GGA-PBEsol predicts that the (010) surface of ZnAl3 [C2/m] (4.2 Å film) has a surface energy γ of 1.11 J/m2.
optB88-vdW predicts that a neutral sulfur monovacancy (site 1 of 4) in Ti₃S₄Se₂ [#156] (36-atom cell, from the pure elements) (remark: doubtful: it includes the strain energy of another functional's geometry) has a defect formation energy of 3.25 eV.
HSE06+D3(BJ) predicts that substitutional bismuth on the tellurium site (site 2 of 3) in Mo₄S₂Se₃Te₃ [#1] (1 in 6) has a theoretical maximum gap around the Fermi energy of 0.450 eV and a theoretical E_gap (HOMO-LUMO) of 0.000 eV.
HSE gives V₃Cr₂Ru(101) surface [#123] (5.5 Å film) an electronic DOS in a window of about ±0.2 eV centered on the Fermi energy of 0.588 states/eV per atom.
r²SCAN gives Mn₆ZnGeN₂ [#123] an a of 3.998 angstrom and a c-axis length of 7.932 angstrom.
HSE12 gives LaIrIn₄ [#51] (remark: doubtful: the average over energy may be far from the value at the Fermi level itself, and can even change the other way) an electronic DOS in a window of about ±0.4 eV centered on the Fermi energy of 0.306 states/eV per atom.
HSE gives substitutional nitrogen on the oxygen site (site 1 of 3) in ScAg₃As₂O₈ [#12] (1 in 16) a theoretical maximum gap around the Fermi energy of 1.962 eV, a theoretical E_gap (HOMO-LUMO) of 1.962 eV, a M_tot per cell of 1 Bohr magnetons and a maximum site-projected spin moment of 0.654 Bohr magnetons.
HSE gives Pt₂PdGe₄ [#166] a theoretical band gap Eg of 0.00 eV.